Computed values

We ran HSEsol on Ti2 U1 (space group Fd-3m, No. 227) and found that its calculated band gap is 0.0 eV.

When CrAsSe4 (space group C2/m) (spins 120° spiral) is calculated with DFT-HSE06, the calculated band gap is 0.0 eV.

We ran RS-DDH on Pb3SiO5 (space group I4/mcm) and found that its calculated band gap is 2.8 eV.

When Co2 Ni1 Si2 (space group P3m1, No. 156) is calculated with OFR2, the calculated band gap is 0.0 eV.

When beta-SnSe (under 2 GPa pressure) is calculated with DFT-HSE06, the calculated band gap is 0.3 eV. Experiment gives SnSe (Pnma) at ambient pressure a band gap of 0.9 eV (indirect).

When Ga2 S4 Zn1 (space group P-3m1, No. 164) is calculated with DFT (LDA), the calculated band gap is 0.8 eV.

When Ag1 Al2 Cu1 Ni2 (space group Amm2, No. 38) is calculated with HISS, the calculated band gap is 0.0 eV.

We ran DFT-HSE06 on Co6CuAg (space group Pmm2) (at 5 GPa) and found that its calculated band gap is 0.0 eV.